Simulation summary

Compound; Space group; System; Method; e-ph resistivity at 300 K (I ∥ ab) [μΩ·cm]; Phonon resistivity ρ_ph parallel to c at T = 300 K [μΩ·cm]; Electron-phonon coupling constant λ; Electron mean free path λ (300 K) [nm]
AgTi4SnC2; P-6m2; lattice parameters set to MgTi4SnC2 values; DFT-PBEsol; 27.93; 144.0; 0.366; 5.452
TaRu5; P-62m; -; DFT-r2SCAN; 35.76; 28.21; 0.730; 2.680